First-principles data

formula; system; method; remark; result
gas-phase reaction SnH3(NEtMe) → SnH4 + MeN=CHMe; -; ωB97M(2)//PBE0-D3(BJ); not checked against measurements; H_TS − H_reactants at 298 K, single step 254.9 kJ/mol
gas-phase reaction MoEt5 → MoHEt4 + C2H4; -; ωB97M(2)//PBE0-D3(BJ); not checked against measurements; H_TS − H_reactants at 298 K, single step 94.9 kJ/mol
gas-phase reaction CoCp(CO) + cyclo[NHSiH2NHSiH2] → CoH(cyclo[NSiH2NHSiH2])Cp(CO); "second reactant: a molecular model of a silazane ring of two Si; surface modeled: silicon nitride"; PW6B95-D3(BJ)//ωB97X-D3(BJ); "not checked against measurements; a structure keeps a stray imaginary mode"; activation enthalpy ΔH‡ at 298 K for the singlet pathway from isolated reactants 85.8 kJ/mol
gas-phase reaction Se(NEt2)2 → SeH(NEt2) + EtN=CHMe; -; ωB97M-V//PBE0-D3(BJ); "not checked against measurements; unsure, as CCSD(T) disagrees"; "H_TS − H_reactants at 298 K, single step 221.0 kJ/mol; single-step barrier height in Gibbs free energy at 298 K and 1 bar 218 kJ/mol; single-step barrier height in Gibbs free energy at 500 K and 1 bar 218 kJ/mol; single-step barrier height in Gibbs free energy at 700 K and 1 bar 217 kJ/mol"
gas-phase reaction Al(CH2CHCH2)(CH3)2 → Al(CH3) + CH3CH2CHCH2; -; optB88-vdW//PBE0-D3(BJ); the same calculation in ωB97M-V missed its lab check on main-group barriers; transition-state enthalpy relative to reactants at 298 K, one step 230.9 kJ/mol
the gas-phase reaction InMe2(OiPr) + H2O → InMe(OH)(OiPr) + CH4; -; ωB97M(2)//PBE0-D3(BJ); "not checked against measurements; the barrier from the reactants' complex may be much higher"; one-step enthalpic barrier at 298 K, measured from the isolated reactants 60.1 kJ/mol
H + NiCl₂ → HCl + NiCl (abstraction, gas phase); -; PW6B95-D3(BJ)//ωB97X-D3(BJ); "the same calculation in ωB97M-V missed its lab check on activation energies; the saddle lies below the separated products"; H(TS) − H(separated reactants) at 298 K on the doublet (S = 1/2) surface -137.0 kJ/mol
gas-phase reaction IrCp(chd) + NH3 → Ir(NH2)(chd) + CpH; chd: 1,3-cyclohexadiene; CCSD(T)//PBE0-D3(BJ); "not checked against measurements; the saddle lies below the separated products; the barrier from the reactants' complex may be much higher"; one-step enthalpic barrier at 298 K, measured from the isolated reactants 165.5 kJ/mol